Calculated properties

Si, Au-F pair (Au_Si–F_i), charge -1, C1 but nearly Cs symmetry, local vibrational mode: the only one, mainly a stretch of Si-F
functional: PBEsol at r2SCAN's lattice
harmonic wavenumber (64-site cell, one k-point): 738 cm-1

amorphous SiO2 with 4.1 OH per nm², band of the bend of OH bonded to Hf and Si (one mode per cell) at the reacting site after the step O-H* + HfCl4 → O-HfCl3* + HCl, 1.5 nm² cell
functional: PBEsol
remark: such values missed their lab check in r2SCAN+rVV10; one small patch, and a learned potential made the glass; the product may have lower forms
harmonic wavenumber: 1156 cm-1

hydroxylated monoclinic HfO2(-111), with 2.3 terminal OH and 2.3 bridging OH per nm², band of the bend of OH bonded to two Hf (the highest in wavenumber of 4 such; one mode per cell) at the reacting site after the step O-H* + SiMe3(NMe2) → O-SiMe3* + HNMe2, 1.3 nm² cell
functional: PBEsol
remark: such values missed their lab check in r2SCAN+rVV10; the product may have lower forms
harmonic wavenumber: 1108 cm-1

GaN, F-H pair (F_i–H_i), charge 0, Cs symmetry, local vibrational mode: the 2nd highest of 8, a bend or wag of H across its bond to N
functional: HSE06 at r2SCAN's lattice
harmonic wavenumber: 1015 cm-1

β-Si3N4, Al-H pair (Al_Si–H_i), charge 0, C1 symmetry, local vibrational mode: the 2nd highest of 5, a bend or wag of H across its bond to N
functional: RPBE at r2SCAN's lattice
harmonic wavenumber: 1342 cm-1